Si(001)-(2×1)-H surface with the in-plane lattice strained +3.0% from its unstrained value, reaction SiCl2(g) + H* → SiHCl2* (insertion in a surface bond) at a surface Si atom, 2.51 nm² surface cell
functional: HSE06-D3(BJ)//r²SCAN+rVV10
remark: not checked against measurements
forward reaction barrier from the adsorbed state: 0.78 eV
relative energy of the transition state (zero = separated reactants): -0.20 eV
activation energy of the reverse reaction: 1.99 eV
ΔE‡_overall, largest rise from any state to a subsequent one: 0.78 eV

hydroxylated (101) surface of α-cristobalite SiO<sub>2</sub> with 4.9 single silanol groups nm⁻², etch step (*NH)3SiF + H(g) → (*NH)2SiF• + *NH2 (H• breaking the Si-N back bond, from the N side; NH in place of three of the site's O neighbours), 1.63 nm² surface cell
functional: HSE06-D3(BJ)//r²SCAN+rVV10
remark: this method missed its lab check on barriers; semilocal DFT tends to lower or remove radicals' barriers; the saddle covers only part of the step
intrinsic barrier from the adsorbed state: 0.90 eV
apparent activation barrier relative to the separated reactants: 0.93 eV
E<sub>a</sub>,reverse relative to an intermediate: 0.69 eV
max_(i<j) (E<sub>j</sub> − E<sub>i</sub>) along the reaction path: 0.93 eV

fluorinated m-HfO<sub>2</sub>(-111) with 18.3 F/nm², ligand transfer F* + AlCl(CH3)2 → CH3* + AlFCl(CH3), which hands CH3 to a top Hf atom (originally bonded to 5 F and 3 O; already with 2 CH3 in place of as many F), 1.31 nm² surface cell
functional: RPBE//r²SCAN+rVV10
remark: r2SCAN+rVV10 missed its lab check on barriers; a higher saddle may lie on the way; a surface atom is also pulled from its site; the barrier may be largely the molecule's release from another site; the starting surface has a lower form; the surface is metastable, as it has a lower form
intrinsic barrier from the adsorbed state: 0.18 eV
apparent activation barrier relative to the separated reactants: 0.24 eV
transition-state energy relative to the adsorbed products: 1.17 eV
overall activation barrier including product desorption (maximum energy increase from any state to a subsequent one): 0.71 eV

amorphous Si<sub>3</sub>N<sub>4</sub> with 4.3×10¹⁴ cm⁻² NH<sub>2</sub> and 4.3×10¹⁴ cm⁻² NH, reaction N-H* + RuCpEt(CO)2 → N-Ru(C5H5)(CO)2* + C2H6 (RuCpEt(CO)2 = dicarbonyl(cyclopentadienyl)(ethyl)ruthenium), 1.16 nm² supercell
functional: ωB97M-V//r²SCAN+rVV10
remark: r2SCAN+rVV10 missed its lab check on barriers; its edge-sharing tetrahedra may be unusually reactive; one patch of a glass that a learned potential made; the slab has a lower form
transition-state energy relative to the adsorbed state: 2.65 eV
ΔE<sub>TS</sub> (vs. separated reactants): 1.78 eV

bare TiN(100), reaction [C4H9S]* + WF6 → F* + [C4H9S]WF5 at a full inhibitor layer of butanethiol (bound by BuSH → C4H9S* + ½ H2; 5.6 per nm²), 1.78 nm² cell
functional: r²SCAN+rVV10
remark: not checked against measurements; from a constrained structure, not a true saddle; its electronic state is in doubt; the constraint may raise the top; the reference layer relaxed to a lower form; the top may be a constrained point on the way into the layer
transition-state energy relative to the adsorbed state: 1.58 eV

Si<sub>0.5</sub>Ge<sub>0.5</sub>(100)-2×1 surface with one hydrogen atom bonded to each end of every dimer, reaction Ge2H6 → GeH2(GeH3)* + H* (opening one of the surface's Si-Ge bonds), 1.22 nm² supercell
functional: rev-vdW-DF2//r²SCAN+rVV10
remark: r2SCAN+rVV10 missed its lab check on barriers; one random arrangement of the alloy
transition-state energy relative to the adsorbed state: 1.82 eV
ΔE<sub>TS</sub> (vs. separated reactants): 1.48 eV